Simulation summary

1. GaAs (gallium monoarsenide), oxygen–silicon defect pair (OAs–SiGa), charge 0: r²SCAN net Bader charge of one gallium atom located 2.4 Å from the centre of the defect 0.93 e, q$_{Bader}$(Ga) averaged over 2 atoms 2.9 Å from the defect center 0.52 e, q$_{Bader}$(As) averaged over 2 atoms 3.1 Å from the defect center -0.81 e, net Bader charge of one arsenic atom located 3.2 Å from the centre of the defect -0.73 e, q$_{Bader}$(As) averaged over 4 atoms 3.9 Å from the defect center -0.66 e, q$_{Bader}$(Ga) averaged over 2 atoms 4.0 Å from the defect center 0.66 e
2. amorphous InGaZnO$_4$ with 6.9 OH groups/nm², surface Ga atom (bonded to 4 O; 4.6 Å below the adsorbate-free surface's top heavy atom) beside the adsorbed product of the step O-H* + O-Mg(C5H5)* → (O)2Mg* + CpH (earlier: MgCp2 binds at O-H and loses Cp as CpH), coverage 0.86 per nm²: r2SCAN on r2SCAN+rVV10 geometries (remark: one small patch, and a learned potential made the glass; the surface is metastable, as it has a lower form; the product may have lower forms) Ga Bader charge (ground state) 1.88 e, final-state Bader charge of Ga, including the core-hole charge 2.23 e
3. GaN (gallium mononitride), phosphorus–hydrogen defect pair (P$_\text{N}$–H$_\text{i}$), charge -1, atom: Ga with 1 H at 1.63 Å, 3 N at 1.99 to 2.00 Å and 1 P at 2.25 Å, 1.6 Å from the defect: r²SCAN net Bader charge on Ga in the ground state 1.46 e, Δq$_{Bader}$(Ga) relative to the pristine bulk -0.15 e
4. beta-gallium sesquioxide in C2/m, oxygen divacancy (VO–VO), charge +2, on the O site with 3 Ga at 1.84 to 1.94 Å, atom: Ga with 2 O at 1.86 Å and 1 Ga at 2.50 Å, 1.4 Å from the defect: r²SCAN (remark: the vacancy's electrons may be shared out unevenly) net Bader charge on Ga in the ground state 1.06 e, Δq$_{Bader}$(Ga) relative to the pristine bulk -0.85 e